First-principles data

We ran r2SCAN+rVV10 on the hexagonal LaIr3Si2(10-11) surface (space group No. 191) and found that its surface energy is 2.04 J/m².
When the hexagonal BaGaSi(0001) surface (space group No. 187) is calculated with r2SCAN+rVV10, the surface energy is 1.10 J/m².
When the orthorhombic YRhAs(1 0 1) surface (space group No. 62) is calculated with r2SCAN, the surface energy is 1.02 J/m².
We ran r2SCAN on the hexagonal MoB2P4(10-11) surface (space group No. 194) and found that its surface energy is 1.79 J/m².
When the NiAs-type PtSb(11-20) surface is calculated with PBE, the surface energy is 0.61 J/m².
We ran r2SCAN+rVV10 on the triclinic Na3TaBr2F6(1 1 -1) surface (space group No. 2) and found that its surface energy is 0.26 J/m².
When the rhombohedral cadmium(II) chloride(0001) surface (space group No. 166) is calculated with r2SCAN+rVV10, the surface energy is 0.10 J/m².
When the (010) surface of LaPtH (space group Cmcm) is calculated with r2SCAN+rVV10, the surface energy is 1.11 J/m².
When the cubic YNb3O3(1 0 0) surface (space group No. 221) is calculated with r2SCAN, the surface energy is 1.40 J/m².
When the orthorhombic Ba2Pd2As(1 1 0) surface (space group No. 71) is calculated with r2SCAN, the surface energy is 0.37 J/m².
We ran r2SCAN+rVV10 on the orthorhombic potassium niobium oxide(0 1 1) surface (space group No. 38) (remark: may be polar) and found that its surface energy is 1.02 J/m².
We ran r2SCAN+rVV10 on the orthorhombic Sr2ZrO4(0 0 1) surface (space group No. 64) and found that its surface energy is 1.16 J/m².